Simulation summary

hybrid DFT (HSE06) run on monoclinic HfMn2Ga5 (C2/m, No. 12), hafnium-site zirconium, 1 out of 4 (remark: doubtful: it includes the strain energy of another functional's geometry) finished: ΔE_sub = -0.52 eV
DFT-PBEsol run on Be2CuGaS4 (I-42m), Sn substituting for Ga, 1 in 4 finished: ΔE_sub = 2.18 eV
DFT-PBEsol run on cubic TiRuRhAl (F-43m, No. 216), aluminum-site gallium, 1 out of 8 finished: ΔE_sub = 0.51 eV
DFT (r2SCAN) run on tetragonal Ca4Bi2O (I4/mmm, No. 139), bismuth-site arsenic, 1 out of 10 finished: ΔE_sub = -0.69 eV
r2SCAN+rVV10 run on HfMn4In (F-43m), Ta substituting for Hf, 1 in 4 finished: ΔE_sub = 0.80 eV
PET-MAD-S 1.6 (machine-learned potential) run on tetragonal ordered Cd0.75Zn0.25S (P-4m2, No. 115), cadmium-site indium (site 2 of 2), 1 out of 12 finished: ΔE_sub = 0.42 eV
DFT (LDA) run on trigonal GaAl5P6 (P31m, No. 157), phosphorus-site silicon (site 2 of 3), 1 out of 18 (remark: doubtful: it includes the strain energy of another functional's geometry) finished: ΔE_sub = 2.66 eV
MS-B86bl run on monoclinic In6GaPAs6 (Cm, No. 8), arsenic-site tin (site 2 of 6), 1 out of 18 (remark: doubtful: it includes the strain energy of another functional's geometry) finished: ΔE_sub = 1.41 eV
hybrid DFT (HSE06) run on tetragonal ordered Mg0.5Cd0.25Hg0.25Se (I-42m, No. 121), mercury-site gallium, 1 out of 4 (remark: doubtful: it includes the strain energy of another functional's geometry) finished: ΔE_sub = 0.40 eV
DFT (r2SCAN) run on In6PAs2Sb3 (P1), Pb substituting for In (site 5 of 6), 1 in 12 (remark: doubtful) finished: ΔE_sub = 1.10 eV
DFT (r2SCAN) run on CsCl-type PdAl, palladium-site platinum, 1 out of 16 finished: ΔE_sub = -0.29 eV
MACE-MPA-0+D3(BJ) (machine-learned potential) run on In4Ga2Te3Se3 (P3m1), P substituting for Te (site 3 of 3), 1 in 9 finished: ΔE_sub = 0.88 eV
hybrid DFT (HSE06) run on monoclinic ordered NbAs0.25P0.75 (Cm, No. 8), arsenic-site carbon (site 1 of 2), 1 out of 4 (remark: doubtful: it includes the strain energy of another functional's geometry) finished: ΔE_sub = 2.31 eV
r2SCAN+rVV10 run on chalcopyrite CuBS2, boron-site mercury, 1 out of 10 finished: ΔE_sub = 2.14 eV
SevenNet-0 (machine-learned potential) run on orthorhombic AgAlO2 (Pna21, No. 33), silver-site iridium, 1 out of 8 finished: ΔE_sub = 2.52 eV
hybrid DFT (HSE06) run on Lu2ScAlO6 (R3), Zr substituting for Sc, 1 in 4 finished: ΔE_sub = 1.92 eV
TM run on tetragonal SnSi2Ge3 (P-4m2, No. 115), germanium-site antimony (site 2 of 4), 1 out of 12 (remark: doubtful: it includes the strain energy of another functional's geometry) finished: ΔE_sub = 0.89 eV
rVV10 run on SrMnSb2 (P4/nmm), Sn substituting for Sb (8-fold site), 1 in 16 (remark: not the ground state; doubtful: it includes the strain energy of another functional's geometry) finished: ΔE_sub = 0.35 eV
DFT-PBEsol run on rhombohedral K2MgC2O6 (R-3m, No. 166), carbon-site aluminum, 1 out of 8 finished: ΔE_sub = 0.61 eV
hybrid DFT (HSE06) run on wolframite-type ScTaO4 (P2/c, No. 13), tantalum-site bismuth, 1 out of 4 finished: ΔE_sub = 8.33 eV
DFT-PBEsol run on tetragonal Ba2Zn4In3Sn (P-4m2, No. 115), zinc-site gold (site 2 of 3), 1 out of 16 finished: ΔE_sub = -0.56 eV
hybrid DFT (HSE06) run on tetragonal CdHg2SeTe2 (I-4m2, No. 119), cadmium-site vanadium, 1 out of 5 (remark: doubtful) finished: ΔE_sub = 0.21 eV
vdW-DF2 run on monoclinic BeP2 (C2/c, No. 15), phosphorus-site tellurium (site 1 of 5), 1 out of 16 (remark: doubtful: it includes the strain energy of another functional's geometry) finished: ΔE_sub = 2.16 eV
hybrid DFT (HSE06) run on monoclinic Ba2P7Br (P21/m, No. 11), phosphorus-site germanium (site 5 of 5), 1 out of 28 finished: ΔE_sub = 1.46 eV